r²SCAN predicts that NbPd [Pnma] has an incompressibility of 190 GPa.